Crystal & Space group & System & Theory & Remark & Result \\
\hline
RbPS$_3$ & Immm & neutral S-on-P antisite, relative to the pure elements, supercell of 40 atoms & r2SCAN+D3(BJ)-ATM & doubtful: it includes the strain energy of another functional's geometry & defect formation energy 2.8 eV \\
BaCo2B2 & I4/mmm & neutral C interstitial, 25-atom cell, from the pure elements & HSE06 & doubtful: it includes the strain energy of another functional's geometry & defect formation energy 1.4 eV \\
TiNb$_2$Mo$_6$ & P-1 & - & mTASK & - & density of states within about 0.2 eV of the Fermi level 0.588 states/eV per atom \\
CsNaCdO$_2$ & C2/c & - & SevenNet-0 (machine-learned potential) & - & shear modulus (Hill average) 12.57 GPa; Young's modulus (Hill average) 34.20 GPa; highest zone-centre vibration of the computed cell 420.5 cm⁻¹; Poisson's ratio (Hill average) 0.360; longitudinal speed of sound in a polycrystal 3.377 km/s; transverse speed of sound in a polycrystal 1.579 km/s \\
BaScAuTe3 & P21/m & (010) surface, 13.0 Å film & mBEEF & - & electron affinity 3.6 eV \\
CeRh2Ge2 & I4/mmm & (100) surface, 6.2 Å film & HSE06 & - & net moment 0.2 μB per atom \\
Ge11Si & R3 & neutral Ge vacancy (site 4 of 7), 48-atom cell & LDA & - & computed gap between filled and empty levels 0.000 eV \\
MgNi$_2$In (10-10) & P6$_3$/mmc & thickness t = 11.1 Å & HSEsol & doubtful: it includes the strain energy of another functional's geometry & surface energy 1.8 J/m² \\